DFT results

[r2SCAN+rVV10] pristine α-Al2O3(0001), surface O atom (bonded to 3 Al, and to Al of the adsorbate; level with the adsorbate-free surface's top heavy atom; one of 3 alike) beside reacted AlMe3 (split into CH3Al (on O) and 2 × CH3 (on Al)), coverage = 0.73/nm2 (remark: other products may be lower): minimum O–Al bond length = 1.89 Å, longest O–Al bond length = 2.08 Å, O–Al(ads) bond length = 1.85 Å